DFT results

When tricarbonyl(trimethylenemethane)ruthenium adsorbed on a full inhibitor layer of (dimethylamino)trimethylsilane (bound by SiMe3(NMe2) + H* → SiC3H9* + C2H7N; 2.7 per nm²), less one molecule per cell, on OH-terminated a-MoO<sub>3</sub> (4.1 OH/nm²) as a model for molybdenum native oxide (1.46 nm² surface unit cell) is calculated with transition-state theory on rev-vdW-DF2//r2SCAN+rVV10 (remark: not checked against measurements; a structure isn't fully relaxed; one patch of a glass that a learned potential made; with estimated vibrations), the E<sub>a</sub>(molecular desorption, 250 °C) in the Arrhenius rate law is 0.64 eV, the log10 of the molecular desorption rate constant in s⁻¹ at 150 °C is 10.0, the log10 of the molecular desorption rate constant in s⁻¹ at 250 °C is 11.4 and the log10 of the molecular desorption rate constant in s⁻¹ at 350 °C is 12.4.